{"compound": "Ga2TeSe", "space_group": "P3m1", "system": "two-dimensional (2D) nanosheet, 3-layer-thick film", "method": "DFT (LDA)", "cleavage energy [J/m²]": 0.15}
{"compound": "Sn4Se5S3", "space_group": "Cm", "system": "sheet, 1 layer", "method": "PBE+D3(BJ)", "cleavage energy [J/m²]": 0.35}
{"compound": "TaAsCl", "space_group": "R3m", "system": "sheet, 2 layers", "method": "rev-vdW-DF2", "cleavage energy [J/m²]": 0.46}
{"compound": "Zr2SSe3", "space_group": "Cm", "system": "two-dimensional (2D) nanosheet, 1-layer-thick film", "method": "MACE-MPA-0+D3(BJ) (machine-learned potential)", "cleavage energy [J/m²]": 0.43}
{"compound": "BiGaCS", "space_group": "R3m", "system": "two-dimensional (2D) nanosheet, 1-layer-thick film", "method": "SevenNet-l3i5+D3(BJ) (machine-learned potential)", "cleavage energy [J/m²]": 0.36}
{"compound": "cadmium titanium chloride (CdTiCl6)", "space_group": "C2", "system": "two-dimensional (2D) nanosheet, 2-layer-thick film", "method": "PET-MAD-S 1.6+D3(BJ) (machine-learned potential)", "cleavage energy [J/m²]": 0.21}
{"compound": "beryllium dichloride (BeCl2)", "space_group": "P-3m1", "system": "two-dimensional (2D) nanosheet, 1-layer-thick film", "method": "PBE+D3(BJ)", "cleavage energy [J/m²]": 0.22}
{"compound": "BiSbSeTe2", "space_group": "R3m", "system": "two-dimensional (2D) nanosheet, 3-layer-thick film", "method": "PET-OMAD-S+D3(BJ) (machine-learned potential)", "cleavage energy [J/m²]": 0.71}
{"compound": "tungsten molybdenum selenide (WMoSe4)", "space_group": "Pmma", "system": "two-dimensional (2D) nanosheet, 3-layer-thick film", "method": "PBE+D3(BJ)", "cleavage energy [J/m²]": 0.59}
{"compound": "InGaSeTe", "space_group": "R3m", "system": "two-dimensional (2D) nanosheet, 1-layer-thick film", "method": "PBE+D3(BJ)", "cleavage energy [J/m²]": 0.33}
{"compound": "WSSe", "space_group": "P-3m1", "system": "two-dimensional (2D) nanosheet, 3-layer-thick film", "method": "r2SCAN+D3(BJ)", "cleavage energy [J/m²]": 0.48}
{"compound": "rhombohedral tungsten(IV) sulfide", "system": "two-dimensional (2D) nanosheet, 2-layer-thick film", "method": "PBEsol+D3(BJ)-ATM+SOC", "cleavage energy [J/m²]": 0.74}
{"compound": "In8Te2Se5S", "space_group": "Pm", "system": "two-dimensional (2D) nanosheet, 1-layer-thick film", "method": "PBE+D3(BJ)", "cleavage energy [J/m²]": 0.30}
{"compound": "Janus SnSSe", "space_group": "P3m1", "system": "two-dimensional (2D) nanosheet, 5-layer-thick film", "method": "PBE+D3(BJ)", "cleavage energy [J/m²]": 0.37}
{"compound": "In2SeS", "space_group": "R3m", "system": "two-dimensional (2D) nanosheet, 1-layer-thick film", "method": "PBE+D3(BJ)", "cleavage energy [J/m²]": 0.30}
{"compound": "α-platinic oxide", "space_group": "P-3m1", "system": "two-dimensional (2D) nanosheet, 2-layer-thick film", "method": "PET-MAD-S 1.6+D3(BJ) (machine-learned potential)", "cleavage energy [J/m²]": 0.45}
{"compound": "titanium tin selenide (TiSnSe4)", "space_group": "C2/m", "system": "two-dimensional (2D) nanosheet, 2-layer-thick film", "method": "DFT (LDA)", "cleavage energy [J/m²]": 0.26}
{"compound": "alpha-gallium germanium telluride", "system": "two-dimensional (2D) nanosheet, 1-layer-thick film", "method": "PBE+D3(BJ)", "cleavage energy [J/m²]": 0.32}
{"compound": "arsenic(III) selenide (As2Se3)", "space_group": "C2/m", "system": "two-dimensional (2D) nanosheet, 1-layer-thick film", "method": "PET-OMAD-S+D3(BJ) (machine-learned potential)", "cleavage energy [J/m²]": 0.81}
{"compound": "Bi3SbSe2Te4", "space_group": "Cm", "system": "two-dimensional (2D) nanosheet, 1-layer-thick film", "method": "PBE+D3(BJ)", "cleavage energy [J/m²]": 0.46}
{"compound": "Hf2SnS6", "space_group": "C2/m", "system": "sheet, 2 layers", "method": "SevenNet-0+D3(BJ) (machine-learned potential)", "cleavage energy [J/m²]": 0.38}
{"compound": "cadmium dichloride (CdCl2)", "space_group": "P-4m2", "system": "two-dimensional (2D) nanosheet, 1-layer-thick film", "method": "r2SCAN+rVV10", "cleavage energy [J/m²]": 0.20}
{"compound": "SnBiSbTe4", "space_group": "R3m", "system": "two-dimensional (2D) nanosheet, 1-layer-thick film", "method": "r2SCAN+rVV10", "cleavage energy [J/m²]": 0.31}
{"compound": "HfPtSe3Te", "space_group": "Pm", "system": "two-dimensional (2D) nanosheet, 1-layer-thick film", "method": "r2SCAN+D3(BJ)", "cleavage energy [J/m²]": 0.41}
{"compound": "C", "space_group": "Fmmm", "system": "sheet, 1 layer", "method": "non-SCC DFTB+LJ (tight binding)", "remark": "doubtful: it includes the strain energy of another functional's geometry", "cleavage energy [J/m²]": 0.53}
{"compound": "Sb2STe2", "space_group": "R3m", "system": "two-dimensional (2D) nanosheet, 2-layer-thick film", "method": "PBE+D3(BJ)", "cleavage energy [J/m²]": 0.54}
{"compound": "niobium tungsten molybdenum sulfide (NbWMo2S8)", "space_group": "Pm", "system": "two-dimensional (2D) nanosheet, 1-layer-thick film", "method": "PBE+D3(BJ)", "cleavage energy [J/m²]": 0.59}
{"compound": "4H-gallium monoselenide", "system": "two-dimensional (2D) nanosheet, 2-layer-thick film", "method": "MACE-MPA-0+D3(BJ) (machine-learned potential)", "cleavage energy [J/m²]": 0.34}
{"compound": "hafnium chloronitride (HfNCl)", "space_group": "Pmmn", "system": "two-dimensional (2D) nanosheet, 2-layer-thick film", "method": "optB88-vdW", "cleavage energy [J/m²]": 0.30}
{"compound": "zirconium tin sulfide (ZrSnS4)", "space_group": "P2/m", "system": "two-dimensional (2D) nanosheet, 2-layer-thick film", "method": "rev-vdW-DF2", "cleavage energy [J/m²]": 0.31}
{"compound": "3R-ZrCl2", "space_group": "R3m", "system": "sheet, 2 layers", "method": "PBE+D3(BJ)", "cleavage energy [J/m²]": 0.33}
{"compound": "zinc titanium antimonide (ZnTiSb2)", "space_group": "R3m", "system": "two-dimensional (2D) nanosheet, 1-layer-thick film", "method": "PET-OMat-S+D3(BJ) (machine-learned potential)", "cleavage energy [J/m²]": 0.61}